DFT results

At the HSE06-D3(BJ)//r2SCAN+rVV10 level, the reaction O-H* + Mn(iPr-amd)2 → O-Mn(iPr-amd)* + HiPr-amd (Mn(iPr-amd)2 = bis(N,N'-diisopropylacetamidinato)manganese) at a full inhibitor layer of (dimethylamino)trimethylsilane (bound by SiMe3(NMe2) + H* → SiC3H9* + C2H7N; 0.7 per nm²) on model SiOCH: methylated a-SiO$_2$, 2.8 Si-CH$_3$ nm⁻², 1.4 OH nm⁻² (cell footprint 1.45 nm²) (remark: not checked against measurements; one patch of a glass that a learned potential made; the slab may have a lower form) shows an E(adsorbed products) − E(separated reactants) of -1.63 eV and an E(separated products) − E(separated reactants) of 0.21 eV. At the transition-state theory on r2SCAN+rVV10 level, MoCl5 adsorbed on a full inhibitor layer of butylsilane (bound by SiH3(nBu) → SiC4H11* + ½ H2; 5.6 per nm²), less one molecule per cell, on clean TiN(100) surface (cell footprint 1.78 nm²) (remark: not checked against measurements; the adsorbed precursor is ionized, so this holds only at about one per cell; with estimated vibrations) shows an Arrhenius activation energy E$_a$,des for desorption of the intact molecule, T = 400 °C of 0.99 eV, a log10 of the prefactor of molecular desorption in s⁻¹ at 400 °C of 16.8, a log10 of the rate coefficient for molecular desorption in s⁻¹ at 250 °C of 7.2, a log10 of the rate coefficient for molecular desorption in s⁻¹ at 400 °C of 9.4 and a log10 of the rate coefficient for molecular desorption in s⁻¹ at 550 °C of 10.7. According to transition-state theory on r2SCAN+rVV10, the reaction MoO2Cl2 → MoO2Cl* + Cl* at a full inhibitor layer of (dimethylamino)trimethylsilane (bound by SiMe3(NMe2) + H* → SiC3H9* + C2H7N; 3.1 per nm²) on hydroxyl-covered ($\bar{1}$11) face of monoclinic-phase HfO$_2$ with 2.3 singly coordinated and 2.3 bridging OH species per nm² (surface cell area 1.31 nm², p = 10 Pa) (remark: not checked against measurements; from a constrained structure, not a true saddle; in the adsorbed product the ligand only bridges to the surface; the top may be a constrained point on the way into the layer; the top of the way in, as none of the reaction's own was located; with estimated vibrations) has a log10 k$_r$ (reverse reaction, k$_r$ in s⁻¹) at 400 °C of 4.3. At the rev-vdW-DF2//r2SCAN+rVV10 level, the reaction [C6H6N]* + Hf(MeCp)2Me2 → Me* + [C6H6N]Hf(MeCp)2Me (Hf(MeCp)2Me2 = dimethylbis(methylcyclopentadienyl)hafnium) at a full inhibitor layer of aniline (bound by aniline → C6H6N* + ½ H2; 5.4 per nm²) on Cu (111), bare (cell footprint 1.48 nm²) (remark: not checked against measurements; a surface atom is drawn up, over an unknown barrier; the separated products may be too high) shows an E(separated products) − E(separated reactants) of 1.74 eV. At the rev-vdW-DF2//r2SCAN+rVV10 level, a full inhibitor layer of aniline (bound by aniline → C6H6N* + ½ H2) on W(110)-(2×1)-O (0.5 ML, threefold hollow sites) (supercell area 1.70 nm², surface density 3.5 molecules per nm²) (remark: r2SCAN+rVV10 missed its lab check on layers' densities and losses) shows a total reaction energy of the layer divided by its number of molecules of -1.19 eV. According to HSE06-D3(BJ)//r2SCAN+rVV10, the reaction O-H* + MoCl5 → O-MoCl4* + HCl at a full inhibitor layer of phenylphosphonic acid (bound by PhPO3H2 + OH* → PC6H6O3* + H2O; 3.6 per nm²) on amorphous Al2O3 with 7.2 OH per nm² (1.11 nm² cell) (remark: not checked against measurements; a higher saddle may lie on the way; one patch of a glass that a learned potential made; the slab has a lower form) has an E$_{TS}$ relative to the separated reactants of 2.74 eV, an activation barrier relative to the adsorbed state of 3.85 eV and an E$_{TS}$(inhibited) − E$_{TS}$(uninhibited), each at its best site of 4.19 eV. According to optB88-vdW//r2SCAN+rVV10, the reaction Co(C5H5)(CO)* + H2 → Co(C5H5)(CO)(H2) (which leaves the surface, with the co-reactant's H-H bond parted) on amorphous Si3N4 with 4.3 NH2 and 4.3 NH per nm², carrying the product of CoCp(CO)2 → Co(C5H5)(CO)* + CO (cell footprint 1.16 nm²) (remark: not checked against measurements; a structure isn't fully relaxed; its edge-sharing tetrahedra may be unusually reactive; one patch of a glass that a learned potential made; the precursor's own reaction is doubtful; the slab has a lower form) has an E(adsorbed products) − E(separated reactants) of -0.09 eV, an E(separated products) − E(separated reactants) of 0.54 eV and a byproduct desorption energy, E$_{des}$ of 0.63 eV. According to transition-state theory on rev-vdW-DF2//r2SCAN+rVV10, the reaction Ru(tmm)(CO)3 → Ru(tmm)(CO)2* + CO* (Ru(tmm)(CO)3 = tricarbonyl(trimethylenemethane)ruthenium) at a full inhibitor layer of octylphosphonic acid (bound by OctPO3H2 → PC8H18O3* + ½ H2; 5.7 per nm²) on Ru (0001), bare (surface cell area 1.57 nm², p = 10 Pa) (remark: not checked against measurements; a surface atom is drawn up, over an unknown barrier; an inhibitor lifts off the surface, over an unknown barrier; from a constrained structure, not a true saddle; includes a rearrangement of the surface; other bonds change too; the top may be a constrained point on the way into the layer; with estimated vibrations) has a lg(k/s⁻¹) for the reaction starting from the adsorbed state, 250 °C of -61.4.